Computed values

diamond-cubic Ge (Fd-3m), interstitial Fe, neutral, 2 unpaired electrons; r2SCAN + T-matrix and Boltzmann transport (remark: this method missed its lab check; leaves out scattering by the defect's spin or reorientation; sensitive to a small gap between the defect's levels); defect density threshold for 10% suppression of κph at T = 300 K 1.9e+19 cm^-3; defect density threshold for 50% suppression of κph at T = 300 K 3.6e+20 cm^-3